Calculated properties

KScZr$_2$O$_6$ (P4/mmm, no. 123) was studied in r2SCAN, where its calculated E$_g$ equals 2.05 eV.